First-principles data

Ca3Y3AgS8 (space group R-3m) was studied in r2SCAN, where its energy offset between the first and second valence bands equals 0.54 eV. NaCa2ScTe4 (space group P2/m) was studied in r2SCAN+rVV10, where its energy offset between the first and second valence bands equals 0.01 eV.